Computed values

Task: estimate the MACE-MPA-0+D3(BJ) (machine-learned potential) result for a (110)-oriented surface of BeCN2 (I-42d, tetragonal) (8.1 Å film).
Answer: surface energy γ 0.20 J m-2

Task: estimate the rMS-RPBEl result for a (10-10)-oriented surface of Li3NdBi2 (P-3m1, trigonal) (4.0 Å film) (remark: doubtful: it includes the strain energy of another functional's geometry).
Answer: surface energy γ 0.76 J m-2

Task: estimate the PET-MAD-S 1.6 (machine-learned potential) result for a (101)-oriented surface of Sc2TiZn3 (P4/mmm, tetragonal) (12.3 Å film).
Answer: surface energy γ 1.78 J m-2

Experimentally, CeO2 (Fm-3m) has a mean surface energy of 0.86 J/m² (surface enthalpy, hydrated surface, averaged over facets, calorimetry on nanoparticles).
Q: What does r2SCAN give for the (111) surface of ceria (CeO2) (Fm-3m) (12.5 Å film)?
A: The surface energy γ is 0.86 J m-2.